Compound  Symmetry  Functional  Result
monoclinic GaVO$_4$  C2/m, No. 12  r2SCAN  Ga phonon band center 231 1/cm; V phonon band center 378 1/cm; O phonon band center 455 1/cm
EuB2O4  Pbcn  r2SCAN  Eu phonon band center 99 1/cm; B phonon band center 901 1/cm; O phonon band center 510 1/cm